- Pt3TeS3Se2 in P3m1: r2SCAN+D3(BJ) volume 20.1 Å³ per atom
- YScTa2O8 in I-4: GGA-PBEsol volume 11.4 Å³ per atom